| crystal | symmetry | theory | E_form [eV atom⁻¹] | expt. |
|---|---|---|---|---|
| Bi3NdO4Cl4 | Pmm2 | DFT-HSE06 | -1.7 | - |
| Hf2CSb | P63/mmc | DFT-PBEsol | -0.8 | - |
| CoCuBr4 | I-4 | DFT-r2SCAN | -0.5 | - |
| Mo3Tm2Si4 | P2_1/c | DFT-r2SCAN | -0.7 | - |
| Mg2BaO3 | C2/m | DFT-r2SCAN | -2.7 | - |
| ordered SiSe0.25S0.75 | P-1 | r²SCAN+rVV10 | -0.1 | - |
| RbMoSbO6 | Ima2 | DFT-r2SCAN | -2.0 | - |
| MoSn2 | P6222 | r²SCAN+rVV10 | 0.0 | - |
| ScBiCa2O6 | P2_1/c | r²SCAN+rVV10 | -2.8 | - |
| Pb3In3Au4 | P3m1 | DFT-r2SCAN | -0.2 | - |
| Al6Cu6Th | Immm | DFT-r2SCAN | -0.3 | - |
| Ca2AsI | R-3m | DFT-r2SCAN | -1.6 | - |
| Zr3HfO | Pm-3m | DFT-r2SCAN | -1.2 | - |
| cadmium selenide | P6_3mc | DFT-HSE06 | -0.8 | CdSe (wurtzite, P63mc): formation enthalpy = -34.6 kcal/mol, or -0.75 eV/atom (298 K) |
| ScRhH3 | Cmcm | DFT-r2SCAN | -0.6 | - |
| CdCu2Nd2 | Cmmm | DFT-r2SCAN | -0.3 | - |